Computed values

## monoclinic HfO2 (space group P21/c), Cu on Hf's site, net spin 2 μB at charge -1 and 1 μB at charge -2, in a metastable form at charge -2
HISS results
remark: the spin is unsure; such values missed their lab check
FWHM at 0 K of the luminescence from electron capture by a centre of charge -1: 0.55 eV

## diamond (carbon), $\mathrm{Ru_{C}}$, net spin moment: 1 μB for charge +1, 0 μB for charge 0
DD-r²SCAN results
remark: such values missed their lab check
FWHM at 0 K of the luminescence from electron capture by a centre of charge +1: 0.19 eV

## 4H-silicon carbide (space group P6$_{3}$mc), $\mathrm{Ta_{i}}$, net spin moment: 1 μB for charge 0, 0 μB for charge -1
HSE06 results
remark: such values missed their lab check
emission bandwidth at 0 K for hole capture by a center of charge -1: 0.39 eV

## sinoite (disilicon dinitride oxide), $\mathrm{v_{O}}$, net spin moment: 1 μB for charge +1, 0 μB for charge 0
HISS results
remark: one charge is never the lowest (negative U); such values missed their lab check
FWHM at 0 K of the luminescence from electron capture by a centre of charge +1: 0.72 eV

## α-Al2O3 (space group R-3c), P on O's site, net spin 1 μB at charge +2 and 0 μB at charge +1, in a metastable form at charge +1
HISS results
remark: one charge is never the lowest (negative U); such values missed their lab check
FWHM at 0 K of the luminescence from electron capture by a centre of charge +2: 0.75 eV
emission bandwidth at 0 K for hole capture by a center of charge +1: 0.67 eV

## beta-silicon nitride (space group P6$_{3}$/m), $\mathrm{Cd_{Si}}$, net spin moment: 2 μB for charge 0, 1 μB for charge -1
DD-r²SCAN results
remark: the spin is unsure; such values missed their lab check
FWHM at 0 K of the luminescence from electron capture by a centre of charge 0: 0.58 eV

## wurtzite GaN (space group P63mc), interstitial O, net spin 1 μB at charge -1 and 0 μB at charge -2, in a metastable form at charge -2
HSE06 results
remark: one charge is never the lowest (negative U); such values missed their lab check
emission bandwidth at 0 K for hole capture by a center of charge -2: 0.45 eV

## silicon (Si), $\mathrm{Mg_{i}}$, net spin moment: 0 μB for charge +2, 1 μB for charge +1
HISS results
remark: depends on the cell's size; such values missed their lab check
FWHM at 0 K of the luminescence from electron capture by a centre of charge +2: 0.03 eV
emission bandwidth at 0 K for hole capture by a center of charge +1: 0.03 eV

## monoclinic ZrO2 (space group P21/c), Te on O's site, on the O site with 4 Zr neighbours at a mean 2.21 Å, net spin 1 μB at charge +5 and 0 μB at charge +4, in a metastable form at charge +4
HISS results
remark: it has rearranged away from the named sites; one charge is never the lowest (negative U); an unsure charge correction; such values missed their lab check
FWHM at 0 K of the luminescence from electron capture by a centre of charge +5: 0.46 eV

## IGZO (InGaZnO$_{4}$) (space group P2/m), $\mathrm{v_{O}}$–$\mathrm{v_{O}}$ complex, ordered-cation model, O site with local environment Ga×2, Zn×2, mean 1.99 Å, and O site with local environment Ga×2, Zn×2, mean 1.99 Å, N↑ − N↓ equivalent to 1 μB at q = +1 and 0 μB at q = 0, q = +1 not in its lowest-energy configuration but a metastable one
HSE06 results
remark: one charge is never the lowest (negative U); such values missed their lab check
emission bandwidth at 0 K for hole capture by a center of charge 0: 0.40 eV

## zinc-blende Si$_{0.5}$Ge$_{0.5}$, $\mathrm{Rh_{Si}}$, alloy with ordered site occupancy, spin-only moment 1 μ_B at charge state 0, 0 μ_B at charge state -1
r2SCAN results
remark: the same atoms are lower as another defect; such values missed their lab check
emission bandwidth at 0 K for hole capture by a center of charge -1: 0.11 eV

## aluminum nitride (AlN), $\mathrm{C_{i}}$, net spin moment: 0 μB for charge +4, 1 μB for charge +3
HISS results
remark: one charge is never the lowest (negative U); the same atoms are lower as another defect; an unsure charge correction; such values missed their lab check
FWHM at 0 K of the luminescence from electron capture by a centre of charge +4: 0.65 eV

## A-lanthanum oxide, $\mathrm{v_{O}}$, 6-fold La-coordinated O site, mean distance 2.73 Å, total magnetic moment 0 μB for q = +2 and 1 μB for q = +1, metastable configuration for q = +2
HSE06 results
remark: such values missed their lab check
FWHM at 0 K of the luminescence from electron capture by a centre of charge +2: 0.44 eV

## diamond-cubic Ge (space group Fd-3m), interstitial Zn, net spin 1 μB at charge +1 and 0 μB at charge 0
HISS results
remark: such values missed their lab check
FWHM at 0 K of the luminescence from electron capture by a centre of charge +1: 0.04 eV
emission bandwidth at 0 K for hole capture by a center of charge 0: 0.04 eV

## alpha-quartz silica, $\mathrm{C_{i}}$, net spin moment: 1 μB for charge -1, 0 μB for charge -2
r2SCAN results
remark: such values missed their lab check
emission bandwidth at 0 K for hole capture by a center of charge -2: 0.70 eV

## zinc-blende GaP (space group F-43m), Tc on Ga's site, net spin 1 μB at charge +1 and 0 μB at charge 0
HISS results
remark: such values missed their lab check
FWHM at 0 K of the luminescence from electron capture by a centre of charge +1: 0.13 eV
emission bandwidth at 0 K for hole capture by a center of charge 0: 0.13 eV